Computed values

r²SCAN + SOC run on YMo2Fe2 (I4/mmm) finished: MCA constant = -0.25 MJ/m³, magnetic anisotropy energy (MAE) = -0.066 meV per magnetic atom
r2SCAN run on Y6In3O (Cmc21) finished: net spin moment = 0.00 μB/atom
r²SCAN+U run on Rb2KVF6 (C2/m) finished: saturation magnetization = 0.13 T
r²SCAN+rVV10 run on SnTeI6 (C2/m) finished: principal EFG component V_zz at the Sn site = -15.6 ×10²¹ V/m², η_Q(Sn) = 0.07, principal EFG component V_zz at the Te site = -67.4 ×10²¹ V/m², η_Q(Te) = 0.05